{"compound": "cubic CsCl", "space_group": "#225", "system": "constrained to the RbCl lattice", "method": "GW (G0W0@PBE)", "calculated direct band gap [eV]": 7.688, "experimental value": "unstrained CsCl (CsCl type, Pm-3m): band gap = 8.3 eV (mostly low-temperature values)"}
{"compound": "trigonal InLiTl2Cl6", "space_group": "#164", "method": "DFT (LDA)", "V/N [Å3/atom]": 23.6}
{"compound": "monoclinic Al2Ga3InN6", "space_group": "#8", "system": "(001) biaxial strain, ε = +1%", "method": "DFT-PBEsol", "electron effective mass m* [m₀]": 0.19}
{"compound": "Al6Te2Se3S", "space_group": "Cm", "method": "r2SCAN+D3(BJ)", "V/N [Å3/atom]": 26.9}